First-principles data

| Compound | Symmetry | System | Functional | Remark | Reduction of the lattice thermal conductivity at 300 K [%] | Added thermal resistivity at 300 K [m K/kW] |
|---|---|---|---|---|---|---|
| 4H-SiC | P63mc | Br on C's site, 4H polytype, hexagonal (h) C site, charge +3, no free-carrier scattering, 1e20 defects/cm³, averaged over directions | HSE06 (partly with r2SCAN force constants) + T-matrix and Boltzmann transport | the same calculation in r2SCAN missed its lab check on dopants that give free carriers; the defect's scattering is probably a little low; from a small supercell, whose images affect the defect strongly | 63 | 3.7 |